First-principles data

With DFT (r2SCAN), we obtain for Sc2Ni3Si5 (Ibam) a bare intraband plasma frequency ħω_p of 3.21 eV, a minimum principal-axis bare plasma energy ħω_p,min of 2.70 eV, an energy of the lowest-lying plasmon of 18.29 eV, a percentage of solar radiation absorbed by an opaque slab of 44 %, a visible transmittance T_vis at a film thickness of 10 nm of 24 % and a width of the hyperbolic region of 0.00 eV.
Calculations on spinel CdIn2O4 (Fd-3m, no. 227) with DFT (r2SCAN) yield a bandgap pressure coefficient α_P of 28.7 meV/GPa, a computed dE_g/d ln V of -4.23 eV, a computed hydrostatic deformation potential of the lowest direct gap (dE/d ln V) of -4.11 eV and an inverse volume compressibility of 148 GPa.
Calculations on Rb2K3NaF6 (C2/m) with DFT (r2SCAN) yield an effective hole mass 5° away from the [10−1] direction of 8.8 mₑ, an effective hole mass 6° away from the [101] direction of 18 mₑ and a b-axis hole mass m_h,b of 22 mₑ.
Calculations on ScHf4TaGe4 (P4/m, no. 83) with DFT (r2SCAN) yield a logarithmic volume derivative of the magnetic moment of 0.09 and an inverse volume compressibility of 142 GPa.
Calculations on LaAcSn6 (P4/mmm, no. 123) with DFT (r2SCAN) yield a La-site V_zz of -1.29 ×10²¹ V/m², a quadrupole asymmetry parameter for lanthanum of 0.00, a magnitude of C_Q(La) of 6.43 MHz, a highest La NQR frequency of 1.38 MHz, an Ac-site V_zz of 2.20 ×10²¹ V/m² and a quadrupole asymmetry parameter for actinium of 0.00.
Calculations on Zr2MoB2 (P4/mbm, no. 127) with DFT (r2SCAN) yield an optical absorption per unit volume of a small spherical particle in water between 400 and 700 nm of 13 μm²/μm³ and an optical absorption per unit volume of a small spherical particle in water between 700 and 1350 nm of 5.6 μm²/μm³.
With DFT (r2SCAN), we obtain for Mg4NiAg (P4/mmm, no. 123) a width of the hyperbolic region of 0.00 eV and a mean ε2 over 800–2500 nm (interband only, no Drude term) of 21.
Calculations on Ta5AlGe2 (I4/mcm, no. 140) with DFT (r2SCAN) yield an optical absorption per unit volume of a small spherical particle in water between 400 and 700 nm of 13 μm²/μm³ and an optical absorption per unit volume of a small spherical particle in water between 700 and 1350 nm of 4.9 μm²/μm³.
Calculations on C6H4AgN5 (P-1, no. 2) with r2SCAN+rVV10 yield an elastic constant C44 of 17.4 GPa, an elastic constant C55 of 9.1 GPa, an elastic constant C66 of 8.5 GPa, an elastic constant C14 of -2.8 GPa, an elastic constant C15 of 1.0 GPa and an elastic constant C16 of -4.2 GPa.
Calculations on TiCu9In2 (R-3m) with DFT (r2SCAN) yield an avg. Bader charge (Ti) of 1.42 e, an avg. Bader charge (Cu) of -0.24 e and an avg. Bader charge (In) of 0.37 e.
With DFT (r2SCAN), we obtain for Pt3Cu5 (C2/m, no. 12) a free-carrier plasma frequency of 5.77 eV, an RMS Fermi velocity of 6.00 ×10⁵ m/s, a product of electrical resistivity ρ and carrier mean free path λ of 9.87 ×10⁻¹⁶ Ω m², a lowest free-carrier plasma energy of 5.72 eV, a highest plasma frequency ω_p in any direction of 5.80 eV and a figure of merit ρλ along the optimal transport axis of 9.17 ×10⁻¹⁶ Ω m².
With DFT (r2SCAN), we obtain for FeZn5 (Cm, no. 8) a number of electrons in occupied 3d states per Fe atom of 7.0, a centre of gravity of the occupied Fe 3d states with respect to the Fermi energy of -2.33 eV, a number of electrons in occupied 3d states per Zn atom of 10 and a centre of gravity of the occupied Zn 3d states with respect to the Fermi energy of -7.83 eV.
With r2SCAN+rVV10, we obtain for La6PtSe2S3 (C2/m, no. 12) a wavelength at the reflectance minimum of 520 nm and a dip reflectivity R_dip of 12 %.
With DFT (r2SCAN), we obtain for HfNiZn (P-62m, no. 189) a computed band gap with SOC of 0.00 eV.
With r2SCAN shifted to the HSE06 gap, we obtain for CaH2Br2 (P-1, no. 2) a refractive index in the long-wavelength limit of 1.73, a high-frequency dielectric constant of 3.01, a real refractive index (589 nm) of 1.76, a static electronic birefringence of 0.065, a birefringence at a wavelength of 589 nm of 0.069 and a reciprocal dispersive power of 36.
With DFT (r2SCAN), we obtain for Mg2ScPN4 (Pmn2_1, no. 31) a mean atomic volume of 11.7 Å³/atom.
Calculations on Zr8Al (I4/mmm) with DFT (r2SCAN) yield an avg. Bader charge (Zr) of 0.16 e and an avg. Bader charge (Al) of -1.27 e.
With DFT (r2SCAN), we obtain for La4Ni3Ga (Pmm2, no. 25) (remark: metallic, and in good metals electrons carry most of the heat) a bulk/shear modulus ratio of 4.73, a compressional wave velocity of 3.01 km/s, a transverse elastic wave velocity v_t of 1.22 km/s, a v_m of 1.39 km/s, a Debye temperature of 143 K and a theoretical minimum κ_L of 0.36 W/m·K.
Calculations on hexagonal Na3Bi (P6_3/mmc, no. 194) with r2SCAN+rVV10 yield a conduction-band effective mass parallel to the ab plane of 0.050 mₑ and an effective electron mass in the c direction of 0.072 mₑ.
With DFT (r2SCAN), we obtain for Zr3AgO (Cmcm, no. 63) an elastic constant C11 of 248 GPa, an elastic constant C12 of 104 GPa, an elastic constant C13 of 94.2 GPa, an elastic constant C22 of 205 GPa, an elastic constant C23 of 99.7 GPa and an elastic constant C33 of 240 GPa.
Calculations on C8H14I2N2 (Cmce, no. 64) with r2SCAN+rVV10 yield a mean atomic volume of 11.3 Å³/atom.
Calculations on MnFe3As4 (Pm, no. 6) with DFT (r2SCAN) yield a mean atomic volume of 14.7 Å³/atom.
With r2SCAN+rVV10, we obtain for KAcS2 (R-3m, no. 166) an E_hull of 0.0 meV atom⁻¹, an E_coh per atom of 4.92 eV per atom, a theoretical density of 4.47 g cm⁻³ and a formation energy with SOC of -2.190 eV per atom.
Calculations on Cd6PdO8 (Fm-3m, no. 225) with r2SCAN shifted to the HSE06 gap yield an α_dir(589 nm) of 0.00 per μm and a η_max of an ideal 0.5 μm thick solar cell (direct transitions only) of 1.7 %.